r²SCAN+rVV10 predicts that the reaction O-H* + Ru(EtCp)2 → O-Ru(EtCp)* + EtCpH (Ru(EtCp)2 = bis(ethylcyclopentadienyl)ruthenium) at a full inhibitor layer of (dimethylamino)trimethylsilane (bound by SiMe3(NMe2) + H* → SiC3H9* + C2H7N; 2.8 per nm²), less one molecule per cell, on amorphous SiO₂ surface with an OH density of 4.1 nm⁻² (1.45 nm² of surface per supercell) (remark: one patch of a glass that a learned potential made; the slab has a lower form) has a r‡(H–C) for the reacting atoms of 1.36 Å, a r‡(Ru–O) for the reacting atoms of 2.21 Å, a r‡(O–H) for the reacting atoms of 1.28 Å, a d(Ru–C)_TS, shortest of 5 reacting pairs of 2.21 Å and a longest reacting Ru–C distance at the TS (of 5) of 3.02 Å.